* Ag1 Al1 Zn1 [Pnma, no. 62]: PBEsol mean linear thermal expansion coefficient at 300 K (full QHA, PBEsol) 25.7 ×10⁻⁶ K⁻¹, PBEsol thermal expansion mode cancellation ratio −α_neg/α_pos at 300 K 0.0 %, mean linear CTE mismatch vs 21 × 10⁻⁶/K at 300 K (PBEsol) 0.5 ×10⁻⁶ K⁻¹
* Cl2 Cu4 La5 O4 P4 [I4/mmm, no. 139]: PBEsol mean linear thermal expansion coefficient at 300 K (full QHA, PBEsol) 16.5 ×10⁻⁶ K⁻¹, PBEsol thermal expansion mode cancellation ratio −α_neg/α_pos at 300 K 0.0 %, squared average CLTE at 300 K multiplied by the bulk modulus at 0 K (DFT-PBEsol) 19.1 J/(m³ K²)
* Ti2SnC MAX phase: PBEsol mean linear thermal expansion coefficient at 300 K (full QHA, PBEsol) 8.1 ×10⁻⁶ K⁻¹, PBEsol thermal expansion mode cancellation ratio −α_neg/α_pos at 300 K 0.0 %, mismatch between the PBEsol mean linear thermal expansion coefficient over 300–1000 K and 8 × 10⁻⁶ K⁻¹ 1.0 ×10⁻⁶ K⁻¹ [measured: linear thermal expansion coefficient = 10 10⁻⁶/K (211 MAX phase, polycrystal, dilatometry)]
* Al3 Re5 Sc4 [P-6m2, no. 187]: PBEsol mean linear thermal expansion coefficient at 300 K (full QHA, PBEsol) 6.9 ×10⁻⁶ K⁻¹, PBEsol thermal expansion mode cancellation ratio −α_neg/α_pos at 300 K 0.0 %, mismatch between the PBEsol mean linear thermal expansion coefficient over 300–1000 K and 8 × 10⁻⁶ K⁻¹ 0.9 ×10⁻⁶ K⁻¹
* Si1 Sn3 Zr5 [P6_3/mcm, no. 193]: PBEsol mean linear thermal expansion coefficient at 300 K (full QHA, PBEsol) 8.8 ×10⁻⁶ K⁻¹, PBEsol thermal expansion mode cancellation ratio −α_neg/α_pos at 300 K 0.0 %
* Zr5Sb4 [P63/mcm]: PBEsol mean linear thermal expansion coefficient at 300 K (full QHA, PBEsol) 10.9 ×10⁻⁶ K⁻¹, PBEsol thermal expansion mode cancellation ratio −α_neg/α_pos at 300 K 0.0 %
* La3 Sb5 V1 [P6_3/mcm, no. 193]: PBEsol mean linear thermal expansion coefficient at 300 K (full QHA, PBEsol) 14.9 ×10⁻⁶ K⁻¹, PBEsol thermal expansion mode cancellation ratio −α_neg/α_pos at 300 K 0.0 %
* Al2 P3 Si5 [I-4m2, no. 119]: PBEsol mean linear thermal expansion coefficient at 300 K (full QHA, PBEsol) 2.6 ×10⁻⁶ K⁻¹, PBEsol thermal expansion mode cancellation ratio −α_neg/α_pos at 300 K 53 %
* Ho1 In3 [Pm-3m, no. 221]: PBEsol mean linear thermal expansion coefficient at 300 K (full QHA, PBEsol) 19.7 ×10⁻⁶ K⁻¹, fraction of the positive contribution to thermal expansion canceled by modes with negative Grüneisen parameters at 300 K (PBEsol) 0.0 %, isentropic temperature-pressure coefficient (PBEsol, 300 K) 9.0 K/GPa
* Cu2 Ga1 Zn1 [P-3m1, no. 164]: PBEsol mean linear thermal expansion coefficient at 300 K (full QHA, PBEsol) 17.9 ×10⁻⁶ K⁻¹, fraction of the positive contribution to thermal expansion canceled by modes with negative Grüneisen parameters at 300 K (PBEsol) 4 %
* L12 TiPt3 [Pm-3m, no. 221]: PBEsol mean linear thermal expansion coefficient at 300 K (full QHA, PBEsol) 9.2 ×10⁻⁶ K⁻¹, PBEsol thermal expansion mode cancellation ratio −α_neg/α_pos at 300 K 0.0 %, mismatch between the PBEsol mean linear thermal expansion coefficient over 300–1000 K and 8 × 10⁻⁶ K⁻¹ 1.0 ×10⁻⁶ K⁻¹
* Hf1 N1 W3 [P4/nmm, no. 129]: PBEsol mean linear thermal expansion coefficient at 300 K (full QHA, PBEsol) 5.2 ×10⁻⁶ K⁻¹, PBEsol thermal expansion mode cancellation ratio −α_neg/α_pos at 300 K 0.0 %, magnitude of the PBEsol mean coefficient of linear thermal expansion α_L at 300 K 5.1 ×10⁻⁶ K⁻¹
* Ca1 P1 Pd3 [Aea2, no. 41]: PBEsol mean linear thermal expansion coefficient at 300 K (full QHA, PBEsol) 12.8 ×10⁻⁶ K⁻¹, PBEsol thermal expansion mode cancellation ratio −α_neg/α_pos at 300 K 0.0 %
* Ga3 Pt1 Sc2 [P3m1, no. 156]: PBEsol, fully quasi-harmonic mean linear thermal expansion coefficient at 300 K (full QHA, PBEsol) 11.8 ×10⁻⁶ K⁻¹
* Ge1 Tb2 Te1 [R-3m, no. 166]: PBEsol mean linear thermal expansion coefficient at 300 K (full QHA, PBEsol) 11.6 ×10⁻⁶ K⁻¹, PBEsol thermal expansion mode cancellation ratio −α_neg/α_pos at 300 K 0.0 %
* ScNb4GaSi3 [Pc]: PBEsol mean linear thermal expansion coefficient at 300 K (full QHA, PBEsol) 7.2 ×10⁻⁶ K⁻¹, PBEsol thermal expansion mode cancellation ratio −α_neg/α_pos at 300 K 0.0 %
* P3 V5 [P6_3/mcm, no. 193]: PBEsol mean linear thermal expansion coefficient at 300 K (full QHA, PBEsol) 8.3 ×10⁻⁶ K⁻¹, PBEsol thermal expansion mode cancellation ratio −α_neg/α_pos at 300 K 0.0 %
* zircon-type TbPO4: PBEsol, fully quasi-harmonic mean linear thermal expansion coefficient at 300 K (full QHA, PBEsol) 4.4 ×10⁻⁶ K⁻¹
* Al1 Si1 Y1 [Cmcm, no. 63]: PBEsol, fully quasi-harmonic mean linear thermal expansion coefficient at 300 K (full QHA, PBEsol) 11.6 ×10⁻⁶ K⁻¹
* In1 Na1 Pd2 [I4/mmm, no. 139]: PBEsol mean linear thermal expansion coefficient at 300 K (full QHA, PBEsol) 20.2 ×10⁻⁶ K⁻¹, fraction of the positive contribution to thermal expansion canceled by modes with negative Grüneisen parameters at 300 K (PBEsol) 0.0 %
* C1 Ho2 N2 O2 [P-3m1, no. 164]: PBEsol, fully quasi-harmonic mean linear thermal expansion coefficient at 300 K (full QHA, PBEsol) 8.2 ×10⁻⁶ K⁻¹
* Ga4 Mg1 Na1 [P-6m2, no. 187]: PBEsol mean linear thermal expansion coefficient at 300 K (full QHA, PBEsol) 36.8 ×10⁻⁶ K⁻¹, PBEsol thermal expansion mode cancellation ratio −α_neg/α_pos at 300 K 0.0 %
* Hg4 Sb1 Te3 [P-43m, no. 215]: PBEsol mean linear thermal expansion coefficient at 300 K (full QHA, PBEsol) 6.8 ×10⁻⁶ K⁻¹, PBEsol thermal expansion mode cancellation ratio −α_neg/α_pos at 300 K 50 %
* Ba2DyTaO6 [I4/m]: PBEsol, fully quasi-harmonic mean linear thermal expansion coefficient at 300 K (full QHA, PBEsol) 10.5 ×10⁻⁶ K⁻¹